formula & symmetry & case & functional & remark & result \\
\hline
Sc$_{5}$PSe$_{4}$ & I4/m, #87 & - & DFT (PBEsol) & - & elastic constant C33 219.5 GPa; elastic constant C44 34.05 GPa; Poisson's ratio (Hill average) 0.271; longitudinal speed of sound in a polycrystal 5.615 km/s; transverse speed of sound in a polycrystal 3.147 km/s; elastic Debye temperature 388.3 K \\
NiFe$_{3}$ & R-3m, #166 & (0001) slab, 4.8 Å thick & DFT (LDA) & - & net moment 2.22 μB/atom \\
AlLiRb$_{2}$F$_{6}$ & P-3m1, #164 & - & DFT (r2SCAN) & - & hole mass (harmonic mean over directions) 6.763 m_e \\
Yb$_{3}$Si$_{5}$ & P31m, #157 & Sn-for-Si substitution (3-fold site), 1 out of 15 & hybrid DFT (HSE06) & doubtful: it includes the strain energy of another functional's geometry & substitution energy 0.16 eV \\